GaAlN₂ in Pmc2₁, no. 26 by PBEsol => lattice constant a 3.148 Å, lattice constant b 5.441 Å, lattice constant c 5.097 Å
Al₅BN₆ in R3, no. 146 by PBEsol => lattice constant a 5.246 Å, lattice constant c 14.54 Å
LiNbO₃ in C2/c, no. 15 by r²SCAN => lattice constant a 5.592 Å, lattice constant b 8.768 Å, lattice constant c 9.817 Å, density 4.088 g/cm³, mean distance to the nearest neighbour 1.937 Å, β of the conventional cell 93.43 ° [observed: LiNbO3 (trigonal 3m, R3c): density 4.64 g/cm³ (single crystal)]
Co2Ag in P-3m1 by PBE => lattice constant a 2.661 Å, lattice constant c 6.528 Å
Ge₃H, 2D slab by PBEsol => lattice constant a 4.013 Å, height between the outermost atoms 10.42 Å
cuprite (Cu₂O), N substitutional on O, 6.25% N-doped by PBEsol => lattice constant a 4.221 Å, mean distance from the doped site to its 4 nearest neighbours 1.795 Å, change in volume per atom -0.122 %
InSb₃Te₆, As substitutional on Te (site 5 of 6) in a sheet, 1/12 substitution by PBEsol => lattice constant a 4.182 Å, lattice constant b 7.222 Å, height between the outermost atoms 7.417 Å, mean distance from the doped site to its 3 nearest neighbours 2.738 Å, change in area per atom -2.320 %
CdZnS₂ in P4̄m2, no. 115 by r²SCAN => lattice constant a 3.957 Å, lattice constant c 5.709 Å